Computed values

Formula & Case & Theory & Remark & Bader charge of the reacting Al atom at the transition state [e] & Bader charge of the reacting F atom at the transition state [e] & Bader charge of the reacting H atom at the transition state [e] & Bader charge of the reacting O atom at the transition state [e] \\
\hline
fluorinated α-Al$_2$O$_3$(0001) with 15.3×10¹⁴ F/cm² & ligand transfer F* + Hacac → acac* + HF, which hands acac to a top Al atom (originally bonded to 3 O and 3 F), surface unit cell of 1.37 nm² & r²SCAN+rVV10 & the saddle may be that of another motion & 2.63 & -0.81 & 0.78 & -1.35 \\